Calculated properties

With r2SCAN meta-GGA, we obtain for silver tetrachloroaluminate (AgAlCl$_{4}$) in Cmmm an average volume per atom of 23 Å³/atom.
Calculations on KBa$_{6}$CaBi$_{3}$Te$_{3}$ in R3 with r²SCAN+rVV10 yield an average volume per atom of 41 Å³/atom.
Calculations on RaNiC$_{2}$ in I-4m2 (spin-unpolarized) with r²SCAN+rVV10 yield an average volume per atom of 22 Å³/atom.
Calculations on Y$_{4}$Zr$_{3}$Ta$_{4}$C$_{8}$ in C2/m with r2SCAN meta-GGA yield an average volume per atom of 16 Å³/atom.